DFT results

| compound | symmetry | system | functional | remark | specific surface energy [J m⁻²] |
|---|---|---|---|---|---|
| TlBH4 (111) surface | F-43m, No. 216 | - | r²SCAN | - | 0.18 |
| HfZr2Co9 intermetallic | R-3m, No. 166 | (11-23) surface plane | r²SCAN | - | 2.38 |
| Mn4Ta2O9 (manganese tantalum oxide) | P-3c1, No. 165 | (10-13) surface plane | r2SCAN+U | - | 1.01 |
| B2 FeRh (211) surface | Pm-3m, No. 221 | - | r²SCAN | - | 2.34 |
| half-Heusler MgNiSb (100) surface | F-43m, No. 216 | ISPIN = 1 | r²SCAN | - | 1.23 |
| Ta3W4 intermetallic | I4/mmm, No. 139 | (112) surface plane | r²SCAN | - | 3.36 |
| Fe8Zn intermetallic | I4/mmm, No. 139 | (101) surface plane | r²SCAN | - | 2.32 |
| BaLaCuO2(BO3) | P4bm, No. 100 | (100) surface plane | r²SCAN | may be polar | 1.64 |
| Nb6AlSb (niobium aluminum antimonide) | Pm-3, No. 200 | (210) surface plane | r²SCAN | - | 2.12 |
| Cr2Mn3Ga | P-3m1 | (11-20) surface | r²SCAN | - | 1.49 |
| Sc2Ni4Ga3 | R-3m | (10-14) surface | r²SCAN | - | 1.54 |
| Tm2Hg intermetallic | I4/mmm, No. 139 | (102) surface plane | r2SCAN+rVV10 | - | 1.30 |
| ScZnAl2 intermetallic | P4/mmm, No. 123 | (221) surface plane | r²SCAN | - | 1.52 |
| ScNi4In | F-43m | (111) surface, no spin | r²SCAN | - | 1.87 |
| Bi6TeO12 (14-50) surface | R-3, No. 148 | - | r2SCAN+rVV10 | - | 0.49 |
| zinc-blende CdTe | F-43m | (331) surface | r²SCAN | may be polar | 0.38 |
| LuMoO4 | P-1 | (10-1) surface | r²SCAN | perhaps lowered by a distortion | 1.22 |
| BaSn4O9 (barium tin oxide) | P321, No. 150 | (10-10) surface plane | r²SCAN | - | 1.19 |
| Ti4ON (20-1) surface | P2/m, No. 10 | - | r²SCAN | - | 2.21 |
| Pd4Cu3Al2 intermetallic | I4/mmm, No. 139 | (114) surface plane | GGA-PBEsol | - | 1.77 |
| NiPt3Si4 (nickel platinum silicide) | P21/m, No. 11 | (012) surface plane, ISPIN = 1 | r²SCAN | - | 1.30 |
| Ti2CO (001) surface | I41/amd, No. 141 | - | r²SCAN | - | 1.77 |
| Sc3MgAu4 intermetallic | R-3m, No. 166 | (01-15) surface plane | r2SCAN+rVV10 | - | 1.50 |
| Ti5Os | C2/m | (10-1) surface | r²SCAN | - | 2.07 |